amorphous InGaZnO4 cooled from the melt at 3 K/ps, O atom (bonded to 3 In and 1 Zn; 3.18 Å from the defect) at an O vacancy holding one H (charge +1; as H on metal; the missing O was bonded to 1 In, 1 Ga and 1 Zn; nearest metals In at 1.7 Å, Ga at 2.1 Å, Zn at 2.2 Å, Zn at 2.8 Å and Ga at 3.0 Å) by DFT (r2SCAN) (remark: such values missed their lab check; a learned potential made the glass) → ¹⁷O QCC (C_Q) -1.65 MHz, asymmetry parameter η of the electric field gradient tensor 0.61